Computed values

Compound	Space group	Theory	Optical absorption per unit volume of a small spherical particle in water between 400 and 700 nm [μm²/μm³]	Optical absorption per unit volume of a small spherical particle in water between 700 and 1350 nm [μm²/μm³]
V7Ir	I4/mmm, tetragonal	DFT-r2SCAN	10	3.7
Sr3Rh3Ga8	Immm, orthorhombic	DFT-r2SCAN	18	5.7
In3Te4	P-43m	r2SCAN+rVV10	5.8	8.3
Sr2Pd4Bi3As	P-4m2	DFT-r2SCAN	29	5.9